DFT results

- Y3IrZn2Al3 [P-62m]: SCAN (remark: doubtful: it includes the strain energy of another functional's geometry) formation energy -0.75 eV/atom
- Ca3BN3 [No. 123]: RPA@r2SCAN formation energy -1.15 eV/atom
- SnPt3S8 [No. 12]: r2SCAN+D3(BJ)-ATM+SOC formation energy -0.55 eV/atom
- Ru2CdAl3 [No. 65]: LDA formation energy -0.40 eV/atom
- SrB2SiO6 [R-3]: GGA-PBEsol formation energy -2.76 eV/atom
- Rb2GaAlO4 [No. 82]: WC formation energy -2.33 eV/atom
- LaNiSn [No. 129]: HSE (remark: doubtful: it includes the strain energy of another functional's geometry) formation energy -0.45 eV/atom
- Ba2SrCa3Mg6 [C2/m]: optB88-vdW (remark: doubtful: it includes the strain energy of another functional's geometry) formation energy -0.07 eV/atom
- MgHf2C [No. 160]: vdW-DF2 (remark: doubtful: it includes the strain energy of another functional's geometry) formation energy -0.46 eV/atom
- MoSe3 [Im-3]: HSE formation energy -0.24 eV/atom
- 4H-SiC: HSE (remark: doubtful: it includes the strain energy of another functional's geometry) formation energy -0.31 eV/atom; vs expt.: formation enthalpy = -66.6 kJ/mol (4H)
- MgTiF6 [C2/m]: PET-MAD-S 1.6 (machine-learned potential) formation energy -3.79 eV/atom
- CaGeF6 [No. 225]: LDA (remark: doubtful: it includes the strain energy of another functional's geometry) formation energy -3.25 eV/atom
- Sc4Se5S [No. 43]: LDA (remark: doubtful: it includes the strain energy of another functional's geometry) formation energy -1.86 eV/atom
- Na4BaAs2 [No. 166]: HSE formation energy -0.69 eV/atom
- TaRu [No. 62]: r2SCAN+SOC formation energy -0.29 eV/atom